| compound | symmetry | system | functional | remark | result |
|---|---|---|---|---|---|
| double perovskite La2CrFeO6 | R-3 | - | PBE | not the ground state | net magnetization 0.8 Bohr magnetons per atom |
| BN (boron nitride) | - | free-standing 2D crystal | HSE06@PBE | - | calculated bandgap 5.6 eV |
| PbSi5N8 | R-3m | +0.75% biaxial strain in the (0001) plane | SevenNet-l3i5 (machine-learned potential) | - | elastic strain energy 1.871 meV atom⁻¹; half-trace of the in-plane stress tensor (compression negative) 4.046 GPa |
| Mn2Ta2O7 | Fd-3m | spins alternating (001) planes | PBE | - | largest on-site spin moment 4.424 Bohr magnetons; energy relative to the FM-initialized state -18.23 meV per Mn atom |